Computed values

At the r²SCAN level, a Nb_Hf-Zr_Hf pair in monoclinic hafnium dioxide (space group P2_1/c) (charge +1, atom: O with 1 Nb at 1.92 Å, 1 Hf at 2.13 Å and 1 Zr at 2.23 Å, 1.9 Å from the defect) shows a net Bader charge on O in the ground state of -1.22 e and a defect-induced change in the Bader charge on oxygen of 0.07 e.

According to HSE, an O atom (bonded to 1 H at 1.00 Å and 3 Ga at 1.97 to 2.20 Å; bonded to the added H; 3.2 Å into the amorphous InGa3Zn2O8 from the interface) at Ti on Ga's site with added H (charge +2; 2.7 Å into the amorphous InGa3Zn2O8 from the interface) in a stack of amorphous HfO2 film on amorphous InGa3Zn2O8 (remark: one small model of the interface; includes a wider rearrangement of the stack) has an O IAO charge (ground state) of -0.70 e.

At the r2SCAN+rVV10 level, a free-standing (110) film of 4 cation layers cut from α-PbO2-type (Pbcn) TiO2 (indexed on a 4.5 × 5.5 × 4.9 Å cell, with 3 H2O taken up on each face per 35 Å² cell) (remark: not checked against measurements; some molecules are loosely bound and turn easily; sensitive to the arrangement of H) shows an abs. face-to-face vacuum-level offset of 0.40 eV and an IP − IP_bare (each from the bulk valence band edge and averaged over both faces) of -0.46 eV.

At the LAK on r2SCAN geometries level, H-doped ZnO (P63mc, 1.39% of O sites substituted, 5.9×10²⁰ cm⁻³) (periodic array of neutral dopants, at the undoped r2SCAN lattice, no spin-orbit coupling) (remark: not checked against measurements) shows a doping-induced valence band edge shift (aligned at the host cores) of -0.025 eV, a spectral weight retained by the valence band edge of 95 %, a hydrogen character of the valence band edge of 0.0 %, a doping-induced conduction band edge shift (aligned at the host cores) of 0.088 eV, a Bloch spectral weight of the CB edge of 97 % and an atom-projected weight of H at the conduction band edge EC of 1.2 %.

At the DLPNO-CCSD(T)/CBS//B3LYP-D4 plus ωB97M-V/SMD solvation level, the aqueous cleavage of the Si-C bond of SiF3-C2H5 (a cluster model of a low-k film, as made or after a plasma) by water (3 further explicit waters, in pure water, associative path) (remark: this method missed its lab check; in ωB97M-V/SMD it lies below a neighboring minimum, so is no barrier from that side) shows a ΔG of TS1 for Si-O bond formation at 25 °C with respect to the separate reactants of 34.8 kJ/mol.

At the transition-state theory on PBEsol level, a H adatom on Mo(100) (remark: the same calculation in r2SCAN+rVV10 missed its lab check on barriers; the search for paths was incomplete; a saddle lies slightly off the traced path; the prefactor is assumed, and may be tenfold off) shows a k_hop,2 per path, second-easiest direction (T = 25 °C) of 2.2e+09 s⁻¹, a k_hop,2 per path, second-easiest direction (T = 100 °C) of 1.4e+10 s⁻¹, a k_hop,2 per path, second-easiest direction (T = 250 °C) of 1.2e+11 s⁻¹ and a k_hop,2 per path, second-easiest direction (T = 400 °C) of 4.2e+11 s⁻¹.

At the LC-ωPBE-D3(BJ)/SMD//B3LYP-D4 level, the cluster-model (Si10, H-capped, (100)-like) edge Si(OH)F-Si bond under oxidation by H2O2 with HF in aqueous solution (3 further explicit waters, etchant at 1 mol/L, its parts already together, multistep oxidation) (remark: this method missed its lab check) shows a ΔG‡(25 °C, largest rise from reactants or any earlier minimum) of 75.4 kJ/mol and a lg(k/s⁻¹) per bond from Eyring theory at 25 °C and c(preassociated etchant) = 1 mol/L of -0.4.

According to r2SCAN ΔSCF on r2SCAN+rVV10 geometries, a surface N atom (bonded to 2 Si, and to Al of the adsorbate; 0.4 Å below the adsorbate-free surface's top heavy atom; one of 3 alike) beside reacted AlMe2(OiPr) (split into Al (on N), 2 × CH3 (on Si) and C3H7O (on Si)) on bare (0001) face of beta-Si3N4 (coverage 0.67 per nm²) (remark: its lab check passed, but had no case like this; the surface is metastable, as it has a lower form; other products may be lower) has a N 1s binding energy (referenced to the vacuum level of the adsorbate-free surface, calibrated to one measured line) of 402.40 eV, a binding energy offset of the nitrogen 1s photoemission peak from the substrate's own peak of -0.24 eV, an initial-state contribution to the substrate-referenced nitrogen 1s binding-energy shift of -0.23 eV and a relaxation contribution to the N 1s chemical shift with respect to the substrate peak of -0.01 eV.

At the LDA level, polar orthorhombic (Pca21) HfO2 with Y on 3.12% of the cation sites and H on 1.56% of the anion sites (stress-free, one quasi-random Hf31YO63H cell) (remark: not checked against measurements) shows a unit-cell dimension a of 5.185 Å, a lattice parameter b of 4.985 Å and a cell length c of 5.007 Å.

At the r2SCAN-D4//ωB97X-D3(BJ) level, the gas-phase formation of Sn(CH3O)4 and CH4 from Sn(CH3O)3(CH3) and CH3OH by protonolysis (remark: the same calculation in ωB97M-V missed its lab check on activation energies) shows an activation enthalpy at 298 K relative to the separated reactants on the singlet surface of 97.1 kJ/mol.

At the r2SCAN on HSE06 geometries level, a La_Zr-H_i pair in monoclinic zirconium oxide (space group P2_1/c) (charge -1, spin 1/2, about C1 symmetry, nucleus: Zr with 7 O at 2.09 to 2.27 Å, 3.32 Å from the atom with the most spin) (remark: this charge is never the stable one) shows a Voronoi spin population of the atom of 0.133 electrons.

According to ωB97M-V/C-PCM//B3LYP-D4 with no outer waters and a literature proton hydration energy, the formation of the [Ag(C3H2O4)(H2O)2]⁻ anion by H⁺ release from aqueous [Ag(C3H3O4)(H2O)2] (ligand, in any protonation state: malonate) (remark: the same calculation in ωB97M-V/SMD missed its lab check) has a pK_a at 25 °C of 9.6.

According to LAK on r2SCAN geometries, an O atom (bonded to 1 In and 3 Zn; 3.89 Å from the defect) at interstitial H (charge +1; as a hydroxyl; nearest metals Ga at 2.3 Å, In at 2.6 Å, Ga at 2.8 Å, Ga at 2.8 Å and Ga at 2.9 Å) in amorphous InGaZnO_x (In/Ga/Zn molar ratio 1/2/1) (remark: such values missed their lab check; a learned potential made the glass) has a ¹⁷O quadrupole coupling constant (C_Q) of -2.37 MHz.

At the HSE level, a Si dangling bond with three O back-bonds plus an added Cl atom near the interface between SiO2 and Si(001), model 2 (2.6 Å into the amorphous SiO2 from interface 1) (remark: one site in one model; its depth differs with its charge; the site was built around H, so may be tight; a lower structure may be missing; not checked against measurements) shows a Cl detachment energy to a free atom (electron chemical potential at the Si valence band top, positive if bound) of 4.48 eV.

At the HSE06 (partly with r2SCAN force constants) + T-matrix and Boltzmann transport level, the Cu_i defect in corundum (aluminium oxide) (charge +2, 1 unpaired electron, no free-carrier scattering, 1e20 defects/cm³, averaged over directions) (remark: the same calculation in r2SCAN missed its lab check on dopants that give free carriers; the defect's scattering is probably a little low; leaves out scattering by the defect's spin or reorientation) shows a phonon thermal conductivity kph at 300 K for a Casimir length of 20 nm of 9.90 W/m-K, a phonon thermal conductivity kph at 300 K for a Casimir length of 100 nm of 15.0 W/m-K and a phonon thermal conductivity kph at 300 K for a Casimir length of 1000 nm of 21.8 W/m-K.

According to rev-vdW-DF2, the reaction Al(N(CH3)2)3* → Al(N(CH3)2)2* + N(CH3)2* on Al-terminated RuAl(100) precovered with 22.3 Ru per nm² (1.61 nm² cell) (remark: this method missed its lab check on clean surfaces' barriers; the program warned about an electronic state; the search may have missed a lower arrangement of the layer) has an ETS − EIS, with the adsorbed reactant as initial state of 0.71 eV, a TS energy vs. gas-phase reactant of -3.82 eV and a transition-state energy relative to that on the clean surface, both referenced to the gas phase of -1.66 eV.

At the r²SCAN level, a Mg_Si-P_Si pair in 4H-silicon carbide (4H polytype, charge -1, on the Si site with 4 C at 1.88 to 1.89 Å) shows a Bader charge on a single C atom at 1.2 Å from the defect centre of -2.55 e, a C Bader charge (mean of 2 atoms, 2.4 Å from defect centre) of -2.47 e, a C Bader charge (mean of 2 atoms, 2.6 Å from defect centre) of -2.75 e, a Si Bader charge (mean of 2 atoms, 2.6 Å from defect centre) of 2.74 e, a Bader charge on a single C atom at 3.2 Å from the defect centre of -2.50 e and a Bader charge on a single Si atom at 3.4 Å from the defect centre of 2.74 e.

According to r²SCAN, volume diffusion of silicon in iridium (remark: this method missed its lab check) has an energy difference between substitutional Si and the most stable state of Si there of 0.00 eV and an energy difference between the substitutional Si–vacancy pair on Ir sites and the most stable state of Si there of 1.51 eV.

At the r²SCAN level, O vacancy close to the Ge(001)/HfO2 interface (0.2 Å into the amorphous HfO2 from interface 2, the lower (001) face of Ge against HfO2, at a site bonded to 2 Ge + 1 Hf, Fermi level at the VBM of Ge, against O2 molecules) (remark: one site in one model; includes a wider rearrangement of the stack; not checked against measurements) shows a ΔEf, charge state 0 of 2.81 eV.

At the LAK on r2SCAN geometries level, an H atom (neighbours Zn at 1.69 Å (which has 2 O), Zn at 1.82 Å (3 O); nearest O at 2.54 and 2.58 Å) at an O vacancy with one H 2.2 Å away (charge -1; as H on metal; the missing O was bonded to 1 In, 1 Ga and 2 Zn; the metals nearest to the vacant site are Zn at 1.4 Å, Ga at 1.5 Å, Zn at 2.0 Å, In at 2.4 Å and Zn at 3.4 Å) in amorphous In-Ga-Zn oxide (In:Ga:Zn = 4:2:3) (remark: such values missed their lab check, which had only other elements; a learned potential made the glass; it may ionize in a larger cell; metals trap two of the electrons, and in HSE06 such forms are almost never as stable as charge +1; the sign means little, as η is near 1) shows a ²H quadrupolar coupling constant (C_Q) of 0.031 MHz and an asymmetry parameter η of the electric field gradient tensor of 0.91.

According to ωB97X-D3(BJ), gaseous LaCp2H⁻ (doublet, anion of: bis(cyclopentadienyl)hydridolanthanum) has a shortest La–C bond length (central atom to ligand) of 2.788 Å, a longest La–C distance from the central atom to a ligand of 2.842 Å, a La(center)–H(ligand) distance of 2.210 Å, a ∠(Cp_cent–La–Cp_cent) of 126 ° and a ∠Cp–La–H of 103 °.

At the DD-PBE0 on HSE06 geometries level, a F_O-Ge_La pair in hexagonal lanthanum(III) oxide (charge +1, spin 1/2, on the O site with 6 La at a mean 2.73 Å, about Cs symmetry, nucleus: La with 7 O at 2.34 to 2.69 Å, 3.47 Å from the atom with the most spin, mean of 2 alike) (remark: this charge is never the stable one) shows a Voronoi spin population of the atom of 0.005 electrons.

According to LAK on r2SCAN geometries, the P-4m2 phase of Si3Ge with bismuth substituted for 1.56% of its germanium atoms (1.9×10²⁰ dopants per cm³) (ordered alloy, periodic array of neutral dopants, at the undoped r2SCAN lattice, no spin-orbit coupling) (remark: the same calculation in HSE06 missed its lab check; the sampled k-points may miss some valleys) has an optical effective mass of the undoped host with the same number of electrons added in a jellium background of 0.444 mₑ and an unscreened Drude plasma energy with the dopants replaced by jellium at the same free-electron density of 0.765 eV.

At the rev-vdW-DF2 level, the band of the bend of OH bonded to Al (mixed with the torsion of OH2 bonded to Al; Al-O stretch of OH bonded to Al; the lower in wavenumber of 2 such; 5 modes per cell) on (3 OH + H2O)/AlN(0001) with one adsorbate atop every surface Al (1.0 nm² cell) (remark: the slab has an unscreened polarization field) shows an intensity-weighted mean harmonic frequency of 808 cm^-1.